Computed values

Task: estimate the r²SCAN+rVV10 result for the reaction O-H* + Hf(NO3)4 → O-Hf(NO3)3* + HNO3 on methylated amorphous SiO2 (a model of SiOCH), with 2.8 Si-CH3 and 1.4 OH per nm² (1.45 nm² cell) (remark: this method missed its lab check on barriers; one patch of a glass that a learned potential made; the saddle covers only an earlier part of the step; the slab may have a lower form).
Answer: activation barrier from the adsorbed state 0.46 eV and energy of the transition state with respect to the separated reactants -0.65 eV